First-principles data

Task: estimate the r²SCAN+rVV10 result for the reaction GeH4(g) → GeH3* + H* (dissociative adsorption; GeH3 goes to the C atom and H to the Si atom) at an atom of a step's edge and a top atom bonded to it (bare Si and bare C) on otherwise H-covered 4H-SiC(000-1) with bilayer steps (2.62 nm² cell).
Answer: Ge–C distance for the bond formed in the reaction, in the product 1.96 Å and H–Si distance for the bond formed in the reaction, in the product 1.50 Å